1. GaB3Sb2As2 (Cm), -1% uniaxial strain along [010]: GGA-PBEsol energy difference ΔE with respect to the unstrained lattice 0.978 meV per atom, applied uniaxial stress (σ > 0 for tension) -1.669 GPa
2. anatase titania, +1.5% uniaxial deformation along [100], cell otherwise fixed: r²SCAN energy difference ΔE with respect to the unstrained lattice 2.781 meV per atom, applied uniaxial stress (σ > 0 for tension) 5.081 GPa
3. white tin (tin), ε_biax = -1.2% in the (100) plane: GFN1-xTB (tight binding) (remark: doubtful) energy difference ΔE with respect to the unstrained lattice -95.56 meV per atom, mean in-plane stress (negative in compression) 1.233 GPa
4. chalcopyrite BeSiN2 (I-42d), +1% biaxial strain in the (110) plane: mBEEF energy difference ΔE with respect to the unstrained lattice 2.694 meV per atom, mean in-plane stress (negative in compression) 5.816 GPa
5. orthorhombic Cs3Au2I (Immm, #71), -2% axial strain in the [001] direction: GGA-PBEsol energy difference ΔE with respect to the unstrained lattice 0.444 meV per atom, applied uniaxial stress (σ > 0 for tension) -0.143 GPa
6. hexagonal MnAl5 (P-62m, #189), ε_biax = +1.5% in the (0001) plane: GGA-PBEsol (remark: doubtful) energy difference ΔE with respect to the unstrained lattice 5.318 meV per atom
7. orthorhombic Ga3Al2AsSb4 (Imm2, #44), +1.5% axial strain in the [010] direction: r²SCAN energy difference ΔE with respect to the unstrained lattice 1.736 meV per atom, applied uniaxial stress (σ > 0 for tension) 1.323 GPa
8. monoclinic silicon (C2/m, #12), +2% axial strain in the [100] direction: r²SCAN energy difference ΔE with respect to the unstrained lattice 3.371 meV per atom, applied uniaxial stress (σ > 0 for tension) 2.604 GPa
9. tetragonal CuIn2AsSe2 (I-4m2, #119), ε_biax = -3% in the (001) plane: r²SCAN energy difference ΔE with respect to the unstrained lattice 10.71 meV per atom, mean in-plane stress (negative in compression) -2.280 GPa
10. tetragonal ordered Cd0.25Zn0.75O (P-4m2, #115), -0.5% axial strain in the [001] direction: GGA-PBEsol energy difference ΔE with respect to the unstrained lattice 0.048 meV per atom, applied uniaxial stress (σ > 0 for tension) -0.238 GPa
11. InGaAl2N4 (R3m), -1.2% biaxial strain in the (0001) plane: GGA-PBEsol energy difference ΔE with respect to the unstrained lattice 4.550 meV per atom, mean in-plane stress (negative in compression) -4.861 GPa
12. rhombohedral ordered Ge0.625Si0.375 (R3m, #160), -1.2% axial strain in the [11-20] direction: PET-OMAD-S (machine-learned potential) energy difference ΔE with respect to the unstrained lattice 1.203 meV per atom, applied uniaxial stress (σ > 0 for tension) -1.460 GPa
13. 3R-tungsten disulphide, +4.5% (0001) biaxial strain, out-of-plane dimension fixed: r2SCAN+D3(BJ) energy difference ΔE with respect to the unstrained lattice 65.64 meV per atom, mean in-plane stress (negative in compression) 12.04 GPa
14. delafossite AgAlO2 (R-3m), +1.6% biaxial strain in the (0001) plane: OFR2 energy difference ΔE with respect to the unstrained lattice 5.991 meV per atom, mean in-plane stress (negative in compression) 5.502 GPa
15. delafossite CuAlO2 (R-3m), +3% biaxial strain in the (10-10) plane: PET-OMat-S+D3(BJ) (machine-learned potential) energy difference ΔE with respect to the unstrained lattice 24.70 meV per atom, mean in-plane stress (negative in compression) 12.43 GPa
16. wurtzite gallium(III) nitride (P6_3mc, #186), +3% shear, axes [0001] and [1-100]: r²SCAN energy difference ΔE with respect to the unstrained lattice 3.088 meV per atom, shear stress τ 2.880 GPa